Formula & Method & d(V–N) of the new bond in the first product [Å] & BO_Mayer(V–N) of the new bond in product 1 & Hirshfeld partial charge on the V atom of the first product [e] & d(Al–Cl) of the new bond in the second product [Å] & Mayer bond order (MBO) of the newly formed Al–Cl bond in the second product & Hirshfeld charge on Al in the second product [e] \\
\hline
the gas-phase ligand exchange VOCl3 + Al(N(CH3)2)3 → VO(N(CH3)2)Cl2 + Al(N(CH3)2)2Cl & ωB97X-D3(BJ) & 1.77 & 1.24 & 0.45 & 2.10 & 1.13 & 0.57 \\